* TiCl3 adsorbate on (021)-oriented C49 TiSi2 terminated by its Si plane (lattice constants a < c < b): rev-vdW-DF2 (remark: this method missed its lab check on binding energies; the surface itself rearranges) harmonic Gibbs free energy of adsorption at 10 Pa and 200 °C -1.02 eV, harmonic Gibbs free energy of adsorption at 10 Pa and 300 °C -0.74 eV, harmonic Gibbs free energy of adsorption at 10 Pa and 400 °C -0.46 eV
* cyclo-C(CHCH2)CHCHCHCHCH_ads at the Mo(110) surface: optB88-vdW//rev-vdW-DF2 (remark: the same calculation in rev-vdW-DF2 missed its lab check on binding energies) harmonic Gibbs free energy of adsorption at 10 Pa and 200 °C -2.31 eV, harmonic Gibbs free energy of adsorption at 10 Pa and 300 °C -1.99 eV, harmonic Gibbs free energy of adsorption at 10 Pa and 400 °C -1.68 eV
* adsorbed SiI3OH on silicon-terminated MoSi2(10-11) (hexagonal polymorph): rev-vdW-DF2 (remark: this method missed its lab check on binding energies) harmonic Gibbs free energy of adsorption at 10 Pa and 200 °C 0.60 eV, harmonic Gibbs free energy of adsorption at 10 Pa and 300 °C 0.89 eV, harmonic Gibbs free energy of adsorption at 10 Pa and 400 °C 1.17 eV
* WO2 adsorbed on Si-terminated tetragonal WSi2(112): RPBE//rev-vdW-DF2 (remark: the same calculation in rev-vdW-DF2 missed its lab check on binding energies; the surface itself rearranges) harmonic Gibbs free energy of adsorption at 10 Pa and 200 °C -3.48 eV, harmonic Gibbs free energy of adsorption at 10 Pa and 300 °C -3.20 eV, harmonic Gibbs free energy of adsorption at 10 Pa and 400 °C -2.92 eV
* CH3CH(CH3)CH3 adsorbate on the Al/Rh-terminated RhAl(110) facet: rev-vdW-DF2 (remark: this method missed its lab check on binding energies) harmonic Gibbs free energy of adsorption at 10 Pa and 200 °C 0.62 eV, harmonic Gibbs free energy of adsorption at 10 Pa and 300 °C 0.84 eV, harmonic Gibbs free energy of adsorption at 10 Pa and 400 °C 1.07 eV
* CH3CH2CH2CH3 adsorbed on the Si-terminated CoSi2(111) surface: rev-vdW-DF2 (remark: this method missed its lab check on binding energies) harmonic Gibbs free energy of adsorption at 10 Pa and 200 °C 0.77 eV, harmonic Gibbs free energy of adsorption at 10 Pa and 300 °C 0.99 eV, harmonic Gibbs free energy of adsorption at 10 Pa and 400 °C 1.21 eV
* 1,3-CHD/Ir(211), chd: 1,3-cyclohexadiene: rev-vdW-DF2 (remark: this method missed its lab check on binding energies) harmonic Gibbs free energy of adsorption at 10 Pa and 200 °C -2.02 eV, harmonic Gibbs free energy of adsorption at 10 Pa and 300 °C -1.74 eV, harmonic Gibbs free energy of adsorption at 10 Pa and 400 °C -1.46 eV
* CpH adsorbed on Si-terminated IrSi(011) (axes b < a < c): rev-vdW-DF2 (remark: this method missed its lab check on binding energies) harmonic Gibbs free energy of adsorption at 10 Pa and 200 °C -0.44 eV, harmonic Gibbs free energy of adsorption at 10 Pa and 300 °C -0.15 eV, harmonic Gibbs free energy of adsorption at 10 Pa and 400 °C 0.14 eV
* Al(CH3CH(CH2)CH3)Cl2* on Al/Ir-terminated IrAl(110): rev-vdW-DF2 (remark: this method missed its lab check on binding energies) harmonic Gibbs free energy of adsorption at 10 Pa and 200 °C -0.75 eV, harmonic Gibbs free energy of adsorption at 10 Pa and 300 °C -0.47 eV, harmonic Gibbs free energy of adsorption at 10 Pa and 400 °C -0.18 eV
* PtF4 adsorbed at the (011) face of PtSi with Si termination (axis convention b < a < c): r2SCAN+rVV10//rev-vdW-DF2 (remark: the same calculation in rev-vdW-DF2 missed its lab check on binding energies) harmonic Gibbs free energy of adsorption at 10 Pa and 200 °C -4.88 eV, harmonic Gibbs free energy of adsorption at 10 Pa and 300 °C -4.62 eV, harmonic Gibbs free energy of adsorption at 10 Pa and 400 °C -4.36 eV
* adsorbed SiHCl3 on Rh(211): rev-vdW-DF2 (remark: this method missed its lab check on binding energies; some starts fell apart, so it may be short-lived) harmonic Gibbs free energy of adsorption at 10 Pa and 200 °C 0.27 eV, harmonic Gibbs free energy of adsorption at 10 Pa and 300 °C 0.51 eV, harmonic Gibbs free energy of adsorption at 10 Pa and 400 °C 0.75 eV
* BH2OC(CF3)(CHC(CF3)(O)) adsorbed on the Ru (0001) facet: rev-vdW-DF2 (remark: this method missed its lab check on binding energies) harmonic Gibbs free energy of adsorption at 10 Pa and 200 °C -1.81 eV, harmonic Gibbs free energy of adsorption at 10 Pa and 300 °C -1.49 eV, harmonic Gibbs free energy of adsorption at 10 Pa and 400 °C -1.18 eV
* atomic Cl adsorbed on Si-terminated ZrSi2(021) (axes c < a < b): r2SCAN+rVV10//rev-vdW-DF2 (remark: the same calculation in rev-vdW-DF2 missed its lab check on binding energies) harmonic Gibbs free energy of adsorption at 10 Pa and 200 °C -3.03 eV, harmonic Gibbs free energy of adsorption at 10 Pa and 300 °C -2.82 eV, harmonic Gibbs free energy of adsorption at 10 Pa and 400 °C -2.62 eV
* adsorbed CH2CO on the Ni-terminated (100) surface of δ-Ni2Si (axis convention b < a < c): r2SCAN+rVV10//rev-vdW-DF2 (remark: the same calculation in rev-vdW-DF2 missed its lab check on binding energies) harmonic Gibbs free energy of adsorption at 10 Pa and 200 °C -0.34 eV, harmonic Gibbs free energy of adsorption at 10 Pa and 300 °C -0.08 eV, harmonic Gibbs free energy of adsorption at 10 Pa and 400 °C 0.18 eV
* NH3 on the Ni/Si-terminated NiSi(010) surface (b < a < c setting): RPBE//rev-vdW-DF2 (remark: the same calculation in rev-vdW-DF2 missed its lab check on binding energies) harmonic Gibbs free energy of adsorption at 10 Pa and 200 °C 0.59 eV, harmonic Gibbs free energy of adsorption at 10 Pa and 300 °C 0.82 eV, harmonic Gibbs free energy of adsorption at 10 Pa and 400 °C 1.05 eV
* Al(CH3CH(CH2)CH3)I2 adsorbed on Al-terminated θ-CuAl2(001): optB88-vdW//rev-vdW-DF2 (remark: the same calculation in rev-vdW-DF2 missed its lab check on binding energies) harmonic Gibbs free energy of adsorption at 10 Pa and 200 °C -0.81 eV, harmonic Gibbs free energy of adsorption at 10 Pa and 300 °C -0.52 eV, harmonic Gibbs free energy of adsorption at 10 Pa and 400 °C -0.24 eV
* SiH2F2 adsorbed on the Si-terminated Mo3Si(110) surface: rev-vdW-DF2 (remark: this method missed its lab check on binding energies) harmonic Gibbs free energy of adsorption at 10 Pa and 200 °C -0.18 eV, harmonic Gibbs free energy of adsorption at 10 Pa and 300 °C 0.08 eV, harmonic Gibbs free energy of adsorption at 10 Pa and 400 °C 0.34 eV
* CH3CHCHC(CH3)O adsorbed on the Al-terminated RuAl(100) surface: rev-vdW-DF2 (remark: this method missed its lab check on binding energies) harmonic Gibbs free energy of adsorption at 10 Pa and 200 °C -1.25 eV, harmonic Gibbs free energy of adsorption at 10 Pa and 300 °C -0.95 eV, harmonic Gibbs free energy of adsorption at 10 Pa and 400 °C -0.65 eV
* Al(CH3CH(CH2)CH3)2Cl adsorbed on Al-terminated Al3Ta(110): r2SCAN+rVV10//rev-vdW-DF2 (remark: the same calculation in rev-vdW-DF2 missed its lab check on binding energies; a pose with a barely broken bond is lower; some starts fell apart, so it may be short-lived) harmonic Gibbs free energy of adsorption at 10 Pa and 200 °C -0.44 eV, harmonic Gibbs free energy of adsorption at 10 Pa and 300 °C -0.14 eV, harmonic Gibbs free energy of adsorption at 10 Pa and 400 °C 0.16 eV
* AlCl3 adsorbate on the Al/Co-terminated CoAl(110) facet: rev-vdW-DF2 (remark: this method missed its lab check on binding energies; some starts fell apart, so it may be short-lived) harmonic Gibbs free energy of adsorption at 10 Pa and 200 °C -0.72 eV, harmonic Gibbs free energy of adsorption at 10 Pa and 300 °C -0.48 eV, harmonic Gibbs free energy of adsorption at 10 Pa and 400 °C -0.24 eV
* Al(CH3)Br2 adsorbed on the Al-terminated Al3Ti(110) surface: rev-vdW-DF2 (remark: this method missed its lab check on binding energies) harmonic Gibbs free energy of adsorption at 10 Pa and 200 °C -0.55 eV, harmonic Gibbs free energy of adsorption at 10 Pa and 300 °C -0.29 eV, harmonic Gibbs free energy of adsorption at 10 Pa and 400 °C -0.03 eV
* CO2 adsorbate on the N/Ti-terminated TiN(100) facet: r2SCAN+rVV10//rev-vdW-DF2 (remark: the same calculation in rev-vdW-DF2 missed its lab check on binding energies) harmonic Gibbs free energy of adsorption at 10 Pa and 200 °C 0.09 eV, harmonic Gibbs free energy of adsorption at 10 Pa and 300 °C 0.34 eV, harmonic Gibbs free energy of adsorption at 10 Pa and 400 °C 0.60 eV
* Al(CH3CH(CH3)O)I2/γ-TiAl(110) (Al termination): optB88-vdW//rev-vdW-DF2 (remark: the same calculation in rev-vdW-DF2 missed its lab check on binding energies; some starts fell apart, so it may be short-lived) harmonic Gibbs free energy of adsorption at 10 Pa and 200 °C -1.38 eV, harmonic Gibbs free energy of adsorption at 10 Pa and 300 °C -1.08 eV, harmonic Gibbs free energy of adsorption at 10 Pa and 400 °C -0.78 eV
* CH3C(CH2)CH3 adsorbed on the nitrogen-terminated (10-11) face of epsilon-phase TaN: optB88-vdW//rev-vdW-DF2 (remark: the same calculation in rev-vdW-DF2 missed its lab check on binding energies) harmonic Gibbs free energy of adsorption at 10 Pa and 200 °C -0.54 eV, harmonic Gibbs free energy of adsorption at 10 Pa and 300 °C -0.26 eV, harmonic Gibbs free energy of adsorption at 10 Pa and 400 °C 0.02 eV
* adsorbed AlH3 on Ni(111): rev-vdW-DF2 (remark: this method missed its lab check on binding energies) harmonic Gibbs free energy of adsorption at 10 Pa and 200 °C -1.31 eV, harmonic Gibbs free energy of adsorption at 10 Pa and 300 °C -1.07 eV, harmonic Gibbs free energy of adsorption at 10 Pa and 400 °C -0.83 eV
* CH3OH adsorbed on Si-terminated NbSi2(10-12): rev-vdW-DF2 (remark: this method missed its lab check on binding energies) harmonic Gibbs free energy of adsorption at 10 Pa and 200 °C 0.59 eV, harmonic Gibbs free energy of adsorption at 10 Pa and 300 °C 0.82 eV, harmonic Gibbs free energy of adsorption at 10 Pa and 400 °C 1.05 eV